Simulation summary

SnS2 (space group Fd-3m)
functional: LDA
bulk modulus: 46 GPa
observed: SnS2 (berndtite, P-3m1): bulk modulus = 29 GPa (single crystal, linear P-V fit to 5 GPa, static compression)

orthorhombic MoW (space group Cmmm, #65)
functional: PBE
bulk modulus: 281 GPa

orthorhombic F4HgMg (space group Cmmm, #65)
functional: SevenNet-l3i5 (machine-learned potential)
bulk modulus: 74 GPa

wurtzite SiGe (space group P63mc)
functional: GFN1-xTB (tight binding)
bulk modulus: 76 GPa

MgZn5O6 (space group R3)
functional: PBEsol
bulk modulus: 141 GPa

hexagonal NNa3 (space group P63/mmc, #194)
functional: LDA
remark: doubtful: the cell is unstable against strain in DFT
bulk modulus: 38 GPa

tetragonal Al2Ga2PSb3 (space group P-4m2, #115)
functional: PBEsol
bulk modulus: 58 GPa

rhombohedral Pb2Rh3Te2 (space group R-3m, #166)
functional: MACE-MPA-0 (machine-learned potential)
bulk modulus: 64 GPa